Computed values

1. ZrPt2Ag (P4/mmm): PET-OMat-S (machine-learned potential) (remark: without LO-TO splitting) highest zone-center phonon frequency 210 cm-1